compound & case & method & remark & minimum bond length from adsorbed-species aluminum to surface iridium [angstrom] & nearest-neighbour distance from adsorbate Al to surface Al [angstrom] & minimum bond length from adsorbed-species hydrogen to surface iridium [angstrom] & intramolecular Al–C bond length of the adsorbed species [angstrom] & intramolecular C–H bond length of the adsorbed species [angstrom] \\
\hline
AlH(CH3) adsorbed on Al/Ir-terminated IrAl(110) precovered with 2.9 PF3 per nm² & 1.02 nm² cell & rev-vdW-DF2 & a bond is so stretched that an adsorbate may be little more than its pieces & 2.41 & 2.93 & 1.64 & 1.95 & 1.10 \\